Task: estimate the HSE06 (relaxed in HSE06) + transition-state theory with r2SCAN prefactors result for V_O in amorphous In-Zn-O (In:Zn = 2:1 at. ratio) (mean value over the sites) (remark: a learned potential made the glass; not checked against measurements).
Answer: log10 of the lowest-barrier hop's rate per second (charge +2, the vacancy moves, at 100 °C) 4.6, log10 of the lowest-barrier hop's rate per second (charge +2, the vacancy moves, at 250 °C) 7.0 and log10 of the lowest-barrier hop's rate per second (charge +2, the vacancy moves, at 400 °C) 8.3

Q: What does HSE06-D3(BJ)//r2SCAN+rVV10 give for the etch step (*O)3SiF + NH3(g) → (*O)2SiF(NH2) + *OH (NH3 breaking the Si-O back bond) on OH-terminated SiO$_{2}$(101) (α-cristobalite, single silanols, 4.9 OH nm⁻²) (cell area 1.63 nm²)?
A: The calculated gap of the thin slab with its surface states (before the step) is 7.75 eV, the highest occupied level of the slab (before the step, relative to vacuum) is -9.15 eV, the lowest unoccupied level of the slab (before the step, relative to vacuum) is -1.40 eV and the calculated gap of the thin slab with its surface states (with the products adsorbed) is 6.91 eV.

Q: What does DFT-r2SCAN give for an O atom (bonded to 2 In and 1 Ga; 2.40 Å from the defect) at an O vacancy (charge 0; the missing O was bonded to 1 In and 2 Ga; nearest metals In at 1.6 Å, Ga at 1.7 Å, Ga at 2.9 Å, In at 3.1 Å and Zn at 3.4 Å) in amorphous In-Ga-Zn-O (In:Ga:Zn = 1:2:1) (remark: such values missed their lab check; a learned potential made the glass; includes a lasting rearrangement of the glass)?
A: The quadrupole coupling C_Q of ¹⁷O is -3.85 MHz and the field-gradient asymmetry η is 0.65.

Task: estimate the DFT-r2SCAN result for an O atom (bonded to 1 Ga and 2 Zn; 3.04 Å from the defect) at interstitial H (charge -1; as H on metal; nearest metals Zn at 1.6 Å, Zn at 1.7 Å, Ga at 3.0 Å, In at 3.1 Å and Zn at 3.1 Å) in a-InGaZnO$_{4}$ at a low density of 5.24 g/cm³ (remark: such values missed their lab check; a learned potential made the glass; usually not the lowest form at this charge; includes a lasting rearrangement of the glass; the sign means little, as η is near 1).
Answer: quadrupole coupling C_Q of ¹⁷O 4.62 MHz and field-gradient asymmetry η 0.92

Q: What does DFT-r2SCAN give for interstitial B at the coincidence interface of tetragonal WSi2(110) with Si-terminated 3C-SiC(111) (one solute atom per 0.71 nm², matched at 4:9 surface cells, rotated by 0.2°, SiC strained by -1.7% and -2.5%) (remark: not checked against measurements; an idealized interface, with no sites tried inside the SiC)?
A: The segregation energy from an interstitial site in bulk WSi2 (negative if bound) (most stable site) is -2.65 eV.

Q: What does rev-vdW-DF2//r2SCAN+rVV10 give for CHF$_{3}$/rutile SnO$_{2}$(110), hydroxylated (terminal OH: 4.7 nm⁻², bridging OH: 4.7 nm⁻²) (associative (non-dissociative) adsorption at 0.78 nm⁻²) (remark: not checked against measurements; depends on the slab's thickness)?
A: The adsorption energy (negative if bound) is -0.26 eV.

Q: What does PBE0-D3(BJ)//ωB97X-D3(BJ) give for the gas-phase dissociative ionization e⁻ + ZrF4(C2H4) → ZrF3(C2H4)⁺ + F + 2 e⁻ (remark: not checked against measurements)?
A: The thermochemical threshold energy at 0 K is 12.93 eV.

Q: What does r2SCAN-D4/SMD//B3LYP-D4 with 12 explicit outer waters give for the reaction [Cu(NO$_{3}$)(H$_{2}$O)$_{5}$]⁺ ⇌ [Cu(NO$_{3}$)(OH)(H$_{2}$O)$_{3}$] + H$_{2}$O + H⁺ in aqueous solution (ligand, in any protonation state: nitrate) (remark: the same calculation in ωB97M-V/SMD missed its lab check; the method's mean absolute error on like measurements is 2.6 log units)?
A: The pKa at 25 °C is 3.3.

Q: What does ωB97M-V/SMD//B3LYP-D4 with no outer waters give for the reaction [Ru(H$_{2}$O)$_{6}$]²⁺ + C$_{6}$H$_{4}$N$_{3}$⁻ ⇌ [Ru(C$_{6}$H$_{4}$N$_{3}$)(H$_{2}$O)$_{5}$]⁺ + H$_{2}$O in aqueous solution (ligand, in any protonation state: benzotriazole) (remark: this method missed its lab check; the method's mean absolute error on like measurements is 8.1 log units)?
A: The log10 of the binding constant at 25 °C is 15.1 and the standard Gibbs energy of reaction at 25 °C is -86.4 kJ/mol.

Q: What does LAK on r2SCAN geometries give for a Ga atom (bonded to 4 O; 1.64 Å from the defect) at an O vacancy (charge +2; the missing O was bonded to 3 In and 1 Ga; nearest metals Ga at 1.6 Å, In at 2.1 Å, In at 2.5 Å, In at 2.8 Å and In at 3.3 Å) in amorphous In-Ga-Zn-O (In:Ga:Zn = 4:1:1) (remark: such values missed their lab check; a learned potential made the glass)?
A: The quadrupole coupling C_Q of ⁷¹Ga is 27.9 MHz.

Task: estimate the PBE0-D3(BJ) result for gaseous ScCp2F.
Answer: dipole moment 2.08 D, HOMO energy -6.55 eV, calculated HOMO-LUMO gap 5.02 eV, zero-point energy 447.5 kJ/mol, standard entropy at 298 K 437 J/(mol K) and harmonic wavenumber of the strongest infrared band 807 cm-1

Task: estimate the r2SCAN ΔSCF on r2SCAN+rVV10 geometries result for a C atom (in C5H13O2Si; bonded to 2 H and 2 C) of the adsorbed product of the step Si-H* + Si(nPr)(OMe)3 → Si-Si(nPr)(OMe)2* + MeOH on Si(100)-(2×1), with one H on each dimer atom (coverage 0.85 per nm²) (remark: its lab check passed, but had no case like this; the product may have lower forms).
Answer: core-level C 1s binding energy (from the vacuum level of the adsorbate-free surface, calibrated to one measured line) 289.54 eV